DFT results

bilayer with gallium germanium telluride on top of In2Se3-oct; r2SCAN+rVV10 with HSE06 band edges (remark: unreliable, as it has next to no gap); CBM of the top layer relative to the bottom layer: 1.09 eV